1. the reaction AlH(CH3)2* → Al(CH3)2* + H* on Al/Rh-terminated RhAl(110) precovered with 15.8 Rh per nm², 1.01 nm² cell: harmonic transition-state theory on optB88-vdW//rev-vdW-DF2 (remark: the same calculation in rev-vdW-DF2 missed its lab check on clean surfaces' barriers) log10 of the fraction of gas-phase collisions with the surface that lead to reaction at 300 °C 0.0
2. dissociation of adsorbed (CH3)3CNH2 into adsorbed CH3C(CH2)(CH3)NH2 and H on CH2CHCH2-precovered Ru(0001) (2.9 CH2CHCH2 per nm²), surface cell area 1.02 nm²: harmonic transition-state theory on optB88-vdW//rev-vdW-DF2 (remark: the same calculation in rev-vdW-DF2 missed its lab check on clean surfaces' barriers; any barrier to entering the layer is left out; may be too fast, as any rise to the separated fragments isn't counted) log10 of the reactive sticking probability at 300 °C, assuming no blocking by the layer -2.8
3. the reaction Mo(CH2CHCH2)Cp(CO)2* → Mo(CH2CHCH2)Cp(CO)* + CO* on Mo(110) precovered with 9.1 NH per nm², 1.75 nm² cell: harmonic transition-state theory on RPBE//rev-vdW-DF2 (remark: the layer has a lower arrangement that the search missed; may be too fast, as any rise to the separated fragments isn't counted) log10 of the reactive sticking probability at 300 °C, assuming no blocking by the layer -20.6
4. HCHO* → CH2* + O* on Cp-precovered Rh(111) (1.9 Cp/nm²), surface cell area 1.57 nm²: harmonic transition-state theory on optB88-vdW//rev-vdW-DF2 (remark: the same calculation in rev-vdW-DF2 missed its lab check on clean surfaces' barriers; any barrier to entering the layer is left out) log10 of the reactive sticking probability at 300 °C, assuming no blocking by the layer -3.6
5. elementary step Si2H6* → SiH3SiH2* + H* on the Si termination of NbSi2(10-12) at 5.2 nm⁻² I precoverage, surface cell area 1.53 nm²: harmonic transition-state theory on rev-vdW-DF2 (remark: this method missed its lab check on clean surfaces' barriers; the layer rearranges into a higher form than its reference, and a lower one may exist; any barrier to entering the layer is left out; no saddle, as the path falls straight to the products) log10 of the reactive sticking probability at 300 °C, assuming no blocking by the layer -0.4
6. the reaction NiCl2* → NiCl* + Cl* on Ni/Si-terminated NiSi(111) precovered with 5.2 I per nm², 1.16 nm² cell: harmonic transition-state theory on optB88-vdW//rev-vdW-DF2 (remark: the same calculation in rev-vdW-DF2 missed its lab check on clean surfaces' barriers; the barrier may be too high, as the path starts above the reactants' lowest state; the saddle has no imaginary mode on a rigid slab; the layer rearranges into a higher form than its reference, and a lower one may exist; any barrier to entering the layer is left out; the saddle is mainly another motion than the bond's breaking) log10 of the reactive sticking probability at 300 °C, assuming no blocking by the layer 0.0
7. reaction AlH3(N(CH3)3)* → AlH3* + N(CH3)3* on Al/Sc-terminated Al3Sc(111) precovered with 6.9 Cl per nm², surface cell area 1.16 nm²: harmonic transition-state theory on rev-vdW-DF2 (remark: this method missed its lab check on clean surfaces' barriers; only an estimate, as no saddle converged; may be too fast, as any rise to the separated fragments isn't counted) log10 of the reactive sticking probability at 300 °C, assuming no blocking by the layer -0.1
8. bond cleavage in (CH3)3CNH2* yielding CH3C(CH2)(CH3)NH2* and H* on the (111) facet of Ir after preadsorption of 1.9 C5H4Et per nm², surface cell area 1.61 nm²: harmonic transition-state theory on optB88-vdW//rev-vdW-DF2 (remark: the same calculation in rev-vdW-DF2 missed its lab check on clean surfaces' barriers; any barrier to entering the layer is left out; may be too fast, as any rise to the separated fragments isn't counted) log10 of the reactive sticking probability at 300 °C, assuming no blocking by the layer -1.3
9. reaction SiH3N(CH3)2* → N(CH3)2* + SiH3* on Si-terminated C54-TiSi2(111) precovered with 3.9 (Cp) per nm², surface cell area 1.82 nm²: harmonic transition-state theory on optB88-vdW//rev-vdW-DF2 (remark: the same calculation in rev-vdW-DF2 missed its lab check on clean surfaces' barriers; the layer has a lower arrangement that the search missed; the surface itself rearranges; the layer rearranges into a higher form than its reference, and a lower one may exist; getting through the layer probably has a higher barrier; may be too fast, as any rise to the separated fragments isn't counted) log10 of the reactive sticking probability at 300 °C, assuming no blocking by the layer -12.1
10. reaction RuCl2(CO)3* → RuCl2(CO)2* + CO* on Ru/Si-terminated CsCl-type RuSi(110) precovered with 6.2 CH3 per nm², surface cell area 0.97 nm²: harmonic transition-state theory on optB88-vdW//rev-vdW-DF2 (remark: the same calculation in rev-vdW-DF2 missed its lab check on clean surfaces' barriers; the surface itself rearranges; the layer rearranges into a higher form than its reference, and a lower one may exist; may be too fast, as any rise to the separated fragments isn't counted) log10 of the reactive sticking probability at 300 °C, assuming no blocking by the layer 0.0
11. bond scission in Al(CH3)2Cl* to give Al(CH3)Cl* and CH3* on Al-terminated Al3Ti(110) with a pre-existing F adlayer of 15.0 atoms per nm², surface cell area 1.4 nm²: harmonic transition-state theory on r²SCAN+rVV10//rev-vdW-DF2 (remark: the same calculation in rev-vdW-DF2 missed its lab check on clean surfaces' barriers; the layer has a lower arrangement that the search missed; the barrier may be too high, as the path starts above the reactants' lowest state; the surface itself rearranges; the layer rearranges into a higher form than its reference, and a lower one may exist; may include a further rebuilding of the surface; may be too fast, as any rise to the separated fragments isn't counted) log10 of the reactive sticking probability at 300 °C, assuming no blocking by the layer -8.8
12. dissociation of MoF5* into MoF4* and F* on the Si-terminated (112) surface of tetragonal MoSi2 precovered with 16.9 Si/nm², surface cell area 1.24 nm²: harmonic transition-state theory on RPBE//rev-vdW-DF2 (remark: the layer has a lower arrangement that the search missed; the surface itself rearranges; counts from the reactant's rearranged layer; no saddle, as the path falls straight to the products; may be too fast, as any rise to the separated fragments isn't counted) log10 of the fraction of gas-phase collisions with the surface that lead to reaction at 300 °C 0.0